Calculations on Sc2ZrRu3 (P4/mmm) with r²SCAN yield a unscreened plasma energy of free electrons of 6.38 eV, a least unscreened plasma energy over polarisations of 6.32 eV, a lowest plasmon of 11.52 eV, a sunlight absorbed by an opaque piece of 44 %, a daylight through a 10 nm film of 27 % and a width of hyperbolic range of 0.00 eV.